Calculated properties

compound & theory & interatomic distance R(Sn-Br) of the newly created bond in the first product [Å] & Mayer bond order of the new Sn-Br bond in the first product & Hirshfeld stockholder charge on the first product's tin atom [e] & d(H–Cl) of the new bond in the second product [Å] & Mayer bond order (MBO) of the newly formed H–Cl bond in the second product \\
\hline
gas-phase formation of SnBrCl3 and HCl from SnCl4 and HBr by protonolysis & ωB97X-D3(BJ) & 2.41 & 1.06 & 0.53 & 1.28 & 0.99 \\